Simulation summary

| Crystal | Space group | Case | Method | Remark | Log10 of the vacancies per host atom needed to trap half of the B (100 °C) | Log10 of the vacancies per host atom needed to trap half of the B (400 °C) | Log10 of the vacancies per host atom needed to trap half of the B (800 °C) |
|---|---|---|---|---|---|---|---|
| Ta2N | P-31m | B trapped at a vacancy of N, the lowest of the inequivalent N sites | r²SCAN | not checked against measurements; the lowest interstitial has a host atom off its site, which may take a high barrier to reach; in the undisturbed crystal it would dissolve less, bind to vacancies more strongly and perhaps move faster | -29.5 | -16.2 | -10.1 |